Within PBEsol, the point defect H_N in β-silicon nitride [P63/m, #176] (N site at Wyckoff position 2c (3-fold axis), charge state 0, relaxed geometry with off-site H) (remark: its small supercell probably lowers the symmetry; rough, as an atom is too loosely held to be harmonic) is found to have a stretching force constant between H and Si (the nearest Si among the neighbors of H and of its starting site) of 18.2 eV/Å², a stretching force constant between H and Si (the 2nd nearest Si among the neighbors of H and of its starting site) of 0.1 eV/Å², a stretching force constant between H and Si (the 3rd nearest Si among the neighbors of H and of its starting site) of 0.7 eV/Å², a stretching force constant between H and N (the nearest N among the neighbors of H and of its starting site) of 1.8 eV/Å² and a stretching force constant between H and N (the 2nd to 3rd nearest N among the neighbors of H and of its starting site) of 1.6 eV/Å².